First-principles data

crystal	case	theory	remark	result
Ge(001) with an overlayer of SiO2	Ge atom (bonded to 1 H at 1.53 Å, 1 O at 1.78 Å and 2 Ge at 2.44 to 2.45 Å; 0.7 Å into the Ge from the interface) in a stack	PBEsol ΔSCF on HSE06 geometries	atoms' shifts narrowly missed their lab check; one small model of the interface	Ge 2p chemical shift from the average binding energy in the bulk-like region of the elemental Ge 0.43 eV; initial-state Ge 2p CLS (vs. Ge interior average) -0.04 eV; final-state contribution to the Ge 2p core-level shift relative to the mean line inside the germanium 0.47 eV
M-phase (P21/c) HfO2 (011) film with 8 layers of metal ions and vacuum on both sides	with 4 H2O taken up on each face per 37 Å² cell	r2SCAN on r2SCAN+rVV10 geometries	not checked against measurements	energy with respect to the bulk monoclinic (P21/c) phase and isolated H2O at 0 K -156.6 meV per cation
polar Pca2₁ Hf0.5Zr0.5O2 containing Sr on 6.25% of cation sites together with compensating O-site vacancies on 3.12% of O sites	(111) film at -2% biaxial strain, one quasi-random Hf15Zr15Sr2O62 cell, single domain, axis 1 the long one and 3 along the polarization as counted from fluorite	GGA-PBEsol	not checked against measurements	C11 364 GPa; C22 360 GPa; C33 360 GPa; C23 128 GPa; C13 132 GPa; C12 157 GPa
lone silver atom on a free-standing one-layer 1T-TiS2 membrane with two S vacancies, one in each face and as near each other as possible	-	rev-vdW-DF2 on r2SCAN+rVV10 geometries	the same calculation in r2SCAN+rVV10 missed its lab check; the empty opening is metastable	binding strength at the deepest site, measured from the isolated atom (positive if bound) 2.22 eV; saddle-point energy for passing through, measured from the free-atom limit -1.13 eV; energy of the most strongly bound site measured from the adatom state on the pristine sheet -0.34 eV; relative energy of the pass-through transition state (zero: adatom on pristine sheet) 0.74 eV
reaction RuCp2* + H* → Ru(Cp)* + CpH* on Ru(0001) precovered with 7.5 H per nm²	1.59 nm² cell	harmonic transition-state theory on RPBE//rev-vdW-DF2	the path may rise further; only an estimate, as no saddle converged; may be too fast, as any rise to the separated fragments isn't counted	common logarithm of the rate constant of the forward reaction in s⁻¹ per site, at 200 °C and unit coverages -9.5; common logarithm of the rate constant of the forward reaction in s⁻¹ per site, at 300 °C and unit coverages -5.6; common logarithm of the rate constant of the forward reaction in s⁻¹ per site, at 400 °C and unit coverages -2.9
one Cd atom on free-standing pristine monolayer 1T-ZrS2	where it lands	r2SCAN+rVV10	this method missed its lab check	out-of-plane distance from the centre plane of the sheet 3.64 Å
NHBr + H⁺ + 2e⁻ channel in the electron ionization of gas-phase NH2Br	-	B2GP-PLYP-D3(BJ)//ωB97X-D3(BJ)	not checked against measurements	reaction threshold energy from thermochemistry at 0 K 17.47 eV
bare Co(0001) surface	(dimethylamino)trimethylsilane adsorbed, 0.84 nm² cell, gas at 10 Pa	transition-state theory on optB88-vdW//r2SCAN+rVV10	not checked against measurements	log10(equilibrium coverage) of the molecularly adsorbed species at 250 °C, as a fraction of sites and with reactions neglected -5.4